Computed values

Mg2AlB4O (R-3m) by r2SCAN → formation energy from the elements -0.87 eV per atom
ReIrGeSi2 (Pbcn) by r2SCAN → formation energy from the elements -0.41 eV per atom
Sc3BN (Cmcm) by r2SCAN → formation energy from the elements -1.02 eV per atom
zinc-blende MgSe by PBEsol → formation energy from the elements -1.21 eV per atom; vs expt.: MgSe (phase not stated): formation enthalpy = -272.9 kJ/mol
YB2C2 (I4/mcm) by r2SCAN → formation energy from the elements -0.52 eV per atom
TaOBr3 (P21/m) by r2SCAN → formation energy from the elements -1.66 eV per atom
NaSmRhTaO6 (P21/m) by r2SCAN → formation energy from the elements -2.64 eV per atom
RbK4Ba (P-3m1) by r2SCAN → formation energy from the elements 0.03 eV per atom